First-principles data

Within DD-PBE0 on HSE06 geometries, substitutional Bi on the Al site in corundum (Al2O3) (charge -1, spin 1/2, about C3 symmetry, nucleus: O with 4 Al at 1.88 to 2.00 Å, 2.95 Å from the atom with the most spin, mean of 3 alike) is found to have an a_iso(¹⁷O) of -53.4 MHz, a uniaxial hyperfine constant b of the oxygen-17 nucleus (A∥ = a + 2b) of -5.38 MHz, a ¹⁷O quadrupole coupling constant of 2.34 MHz and an integrated spin magnetization in the atom's Voronoi volume of 0.059 electrons.
Substitutional Pt on the Hf site in Hf1 O4 Zr1 in Pc (polar orthorhombic phase, Hf and Zr in alternate (001) planes, charge +1, spin 1/2, about C1 symmetry) was studied in DD-PBE0 on HSE06 geometries, where its spin population summed over all Hf atoms equals 0.00 electrons, its spin population summed over all O atoms equals 0.71 electrons, its spin population summed over all Pt atoms equals 0.29 electrons and its spin population summed over all Zr atoms equals 0.00 electrons.
A C atom (in C6H6N; bonded to H and 2 C; one of 5 alike) of the adsorbed product of the step OH* + aniline → NHPh* + H2O on hydroxylated hexagonal La2O3(0001), with 10.0 OH per nm² (coverage 0.83 per nm²) was studied in r2SCAN ΔSCF on r2SCAN+rVV10 geometries (remark: not checked against measurements; one of several forms of this termination; the surface is metastable, as it has a lower form; the product may have lower forms), where its initial-state part of the C 1s shift (relative to C bonded to H and 2 C in gaseous aniline, C-C 1.39 to 1.40 Å) equals -0.61 eV.
An O atom (bonded to 2 In and 1 Ga at 1.88 to 2.09 Å) in a-In-Ga-O (cation ratio In:Ga = 1:5) (defect-free, quenched sample 3) was studied in LAK on r2SCAN geometries (remark: such values missed their lab check; a learned potential made the glass), where its C_Q(¹⁷O) equals 5.66 MHz.
The Cu-F complex (substitutional Cu and off-center substitutional F on two Ru sites) in hexagonal Ru in P63/mmc (separated by 2.23 Å, their lattice sites by 2.65 Å, 2 host atoms adjacent to both, 2 Ru around F, 96-site supercell) was studied in r2SCAN meta-GGA (remark: this method missed its lab check on indium's pairs in Cu and Ag; may include binding to the vacancy beside F), where its binding energy (positive for attraction) equals 0.511 eV.
A C atom (in CO; bonded to O, and to 3 Pd of the surface) of the adsorbed product of the step CoCp(CO)2 → Co(C5H5)(CO)* + CO* on pristine palladium (111) substrate (coverage 0.95 per nm²) was studied in RPBE ΔSCF on r2SCAN+rVV10 geometries (remark: its lab check passed, but had no case like this; may be in another magnetic state; the product may have lower forms), where its BE(C 1s) relative to the Fermi edge with single-line experimental calibration equals 285.54 eV.
The reaction Ta-N + HBr → Ta-Br + H-N of one molecule with one Ta-N bond in Ta3N5 with an amorphous structure (at one 2.12 Å bond picked as typical, with the attacked Ta bonded to 6 N, and the leaving N to 4 Ta at angles of 88°, 99° and 171° to the bond) was studied in r2SCAN+rVV10 (remark: this method missed its lab check on reaction energies; a learned potential made the glass; other bonds change too; the search is unsure in glasses with a metal), where its product-state energy with the free molecule plus empty glass as the zero of energy (negative = more stable) equals 2.16 eV.
Within G0W0@ωB97X-D3(BJ)//ωB97X-D3(BJ), gaseous Ni(CO)2(OH2) (name: aquadicarbonylnickel) (remark: not checked against measurements) is found to have a vertical ionization energy from occupied level 1 (counted from the HOMO, degenerate levels as one) of 7.3 eV, a vertical ionization energy from occupied level 2 (counted from the HOMO, degenerate levels as one) of 7.4 eV, a vertical ionization energy from occupied level 3 (counted from the HOMO, degenerate levels as one) of 7.5 eV, a vertical ionization energy from occupied level 4 (counted from the HOMO, degenerate levels as one) of 7.6 eV, a vertical ionization energy from occupied level 5 (counted from the HOMO, degenerate levels as one) of 7.9 eV and a vertical ionization energy from occupied level 6 (counted from the HOMO, degenerate levels as one) of 14.2 eV.
The band of the free N-H stretch of hydrogen-bonded NH2 bonded to Hf and Si (one mode per cell) at the reacting site after the step N-H* + HfBr4 → N-HfBr3* + HBr on β-Si3N4(0001) with 6.0 NH2/nm² and 6.0 NH/nm² (1.5 nm² cell) was studied in rev-vdW-DF2 (remark: not checked against measurements; the product may have lower forms), where its IR intensity per cell from the dynamic dipole normal to the surface equals 9.4 km/mol.
The removal of one surface atom as ZrBr4(g) on initially clean monoclinic ZrO2(-111) with 10.5 HBr per nm² adsorbed (1.33 nm² cell) was studied in RPBE//r2SCAN+rVV10 (remark: not checked against measurements; a rebuilt layer, which a real surface needn't reach; an upper bound), where its minimum removal energy over the sites sampled, any ligands coming from the surface equals -1.19 eV.
Within PBE0-D3(BJ) on r2SCAN+rVV10 geometries, the reaction Si-O + HBr → Si-Br + H-O of one molecule with one Si-O bond in amorphous SiOₓ with x = 1.75 (modelled as Si40O70) (at one 1.63 Å bond picked for a low transition state, with the attacked Si bonded to 3 O and 1 Si, and the leaving O to 2 Si at an angle of 129° to the bond) (remark: not checked against measurements; the glass is a bond-switching model) is found to have a ΔE(free molecule + empty glass → pre-reaction complex) of -0.44 eV.
Within transition-state theory on rev-vdW-DF2//r2SCAN+rVV10, the ligand transfer O* + BF3 → O-BF2* + F*, which hands F to a top Y atom (originally bonded to 5 O) on clean Y2O3(111) surface of the bixbyite phase (1.94 nm² cell) (remark: not checked against measurements; the ligand ends on another atom) is found to have a common logarithm of the elementary-step rate constant in s⁻¹ at 150 °C, referenced to the adsorbed state of 8.5, a common logarithm of the elementary-step rate constant in s⁻¹ at 250 °C, referenced to the adsorbed state of 9.5 and a common logarithm of the elementary-step rate constant in s⁻¹ at 350 °C, referenced to the adsorbed state of 10.2.
Within r2SCAN+rVV10//rev-vdW-DF2, RhCp(CO)2 adsorbed on Rh(111) precovered with 7.6 CO per nm² (1.57 nm² cell) (remark: the same calculation in rev-vdW-DF2 missed its lab check on clean surfaces; the slab's lower magnetic state isn't used) is found to have an adsorption energy E_ads (negative = bound) of -3.41 eV.
Within RPBE-D3(0) on r2SCAN+rVV10 geometries, atomic carbon (one atom) on free-standing perfect graphene (remark: r2SCAN+rVV10 missed the one such barrier measured; bonds of the sheet break open; changing places with one of the sheet's atoms may be far easier; changing places with one of the sheet's atoms is probably far easier; partly strain, at r2SCAN+rVV10's lattice constant) is found to have a transition-state energy E_TS for penetration (isolated-atom reference) of 1.51 eV.
Within HSE06 (partly with r2SCAN force constants) + T-matrix, substitutional Na on the C site in 4H-SiC in P6_3mc (4H polytype, hexagonal (h) C site, charge +3, Na relaxed off the site, like an interstitial beside a vacancy) (remark: not checked against measurements; the defect's scattering is probably a little low; a charged defect's resonance can depend on the cell's size; from a small supercell, whose images affect the defect strongly) is found to have a lowest frequency of resonant phonon scattering, identified from phase shifts, sharp or broad of 2.9 THz.
O at a vacancy of Ni near Ni on Al's site in trigonal Al3 Ni2 in P-3m1 (replacing one 2d Al atom) was studied in RPBE + defect scattering theory (remark: not checked against measurements; another form has nearly the same energy), where its direction-averaged residual resistivity per atomic percent in the dilute limit equals 35.8 μΩ cm per at.%.